{"formula": "TS of the ligand exchange Co(CH2CHCH2)(CO)3(g) + Si2H6(g) → CoH(CO)3(g) + CH2CHCH2SiH2SiH3(g)", "case": "reaction path with 2S+1 = 1", "xc": "ωB97X-D3(BJ)", "remark": "a structure keeps a stray imaginary mode", "r_Co–C (breaking bond) [angstrom]": 2.30, "Co-C Mayer bond order (breaking bond)": 0.37, "r_Si–H (breaking bond) [angstrom]": 2.66, "Si-H Mayer bond order (breaking bond)": 0.03, "r_Co–H (forming bond) [angstrom]": 1.48, "Mayer bond order (MBO) of the Co–H bond being formed": 0.75}
{"formula": "crystalline Al(C7H13N)Cl2H (C7H13N SMILES: C1CN2CCC1CC2)", "case": "molecular crystal, space group P21/c, hypothetical packing copied from the Ga analogue", "xc": "PBE0-D4//rev-vdW-DF2", "remark": "the same calculation in rev-vdW-DF2 missed its lab check on differences between like compounds; melting and decomposition are ignored; this method overstates metal-organics' vapor pressures, on average over tenfold", "log₁₀(P_sat/Pa) at 25 °C": -1.5, "log₁₀(P_sat/Pa) at 100 °C": 1.8, "log₁₀(P_sat/Pa) at 150 °C": 3.3, "log₁₀(P_sat/Pa) at 200 °C": 4.5, "T_subl at p_sat = 1 Torr [K]": 383}
{"formula": "bilayer of MoSSe (Se-Mo-S from the bottom) on WSe2 sliding from AbA BcB to AbA CaC stacking", "case": "stacking notation starts at the bottom, capitals mark anions, common in-plane lattice imposed on the layers", "xc": "r2SCAN+rVV10", "remark": "not checked against measurements", "a [angstrom]": 3.269, "WSe2 layer strain (biaxial) [%]": -1.04, "biaxial strain of the MoSSe (Se-Mo-S from the bottom) layer [%]": 1.03, "magnitude of the electrostatic potential step across a lone MoSSe layer on this lattice [V]": 0.732, "Δ(V_vac,top − V_vac,bottom) [mV]": 82.5, "magnitude of ΔP_2D/2 on switching (out-of-plane dipole per unit area) [pC/m]": 0.365}
{"formula": "reaction of adsorbed Rh(CH2CHCH2)(CO)2 with adsorbed H to form adsorbed Rh(CO)2 and CH3CHCH2 on silicon-terminated RhSi(011) (MnP-type structure with b < a < c)", "xc": "RPBE//rev-vdW-DF2", "remark": "only an estimate, as no saddle converged", "activation barrier with respect to the separately adsorbed reactants [eV]": 0.28}